Within DFT-PBEsol, a Co_Ni center (site 1 of 4) in rhombohedral Fe1 Ni1 [R3m, No. 160] (25% Co) is found to have a lattice parameter a of 2.478 angstrom, a unit-cell parameter c of 48.78 angstrom, an average of the 12 shortest interatomic distances from the doping site of 2.479 angstrom and an atomic volume change ΔΩ/Ω0 of 0.044 %.
Within DFT-r2SCAN, Al3GaSb3As [R3m] is found to have a lattice parameter a of 8.550 angstrom and a unit-cell parameter c of 10.49 angstrom.
Within DFT-r2SCAN, a Bi_Zr center in tetragonal zirconium monosulfide [I4_1md, No. 109] (1 in 18) is found to have a lattice parameter a of 3.474 angstrom, a unit-cell parameter c of 12.10 angstrom, an average of the 6 shortest interatomic distances from the doping site of 2.833 angstrom and an atomic volume change ΔΩ/Ω0 of 2.038 %.
orthorhombic K1 Se3 Tl1 [Cmc2_1, No. 36] was studied in DFT-HSE06, where its lattice parameter a equals 7.616 angstrom, its lattice parameter b equals 10.69 angstrom, its unit-cell parameter c equals 7.654 angstrom, its density equals 5.120 g cm⁻³, its average nearest-neighbor distance equals 2.736 angstrom and its shortest interatomic distance equals 2.377 angstrom.
Within DFT-r2SCAN, a Ni_Co center (site 5 of 5) in hexagonal Co9 Fe1 [P-6m2, No. 187] (11.1% Ni) is found to have a lattice parameter a of 2.478 angstrom, a unit-cell parameter c of 20.31 angstrom, an average of the 12 shortest interatomic distances from the doping site of 2.488 angstrom and an atomic volume change ΔΩ/Ω0 of -0.225 %.
γ-InSe [R3m] was studied in r2SCAN+rVV10, where its lattice parameter a equals 4.016 angstrom and its unit-cell parameter c equals 25.37 angstrom. Experiment gives InSe (R3m) a = 4.001 Å (γ, single crystal).
A Lu_Sc center (site 2 of 3) in trigonal ordered Sc0.375In0.25Al0.375N [P3m1, No. 156] (16.7% Lu) was studied in DFT-HSE06, where its lattice parameter a equals 3.373 angstrom, its unit-cell parameter c equals 21.52 angstrom, its average of the 4 shortest interatomic distances from the doping site equals 2.139 angstrom and its atomic volume change ΔΩ/Ω0 equals 1.165 %.
Within DFT-r2SCAN, a Ta_Ti center (site 1 of 3) in trigonal C1 Ga6 Ti10 [P-31m, No. 162] (5% Ta) is found to have a lattice parameter a of 7.584 angstrom, a unit-cell parameter c of 5.300 angstrom, an average of the 8 shortest interatomic distances from the doping site of 2.694 angstrom and an atomic volume change ΔΩ/Ω0 of 0.232 %.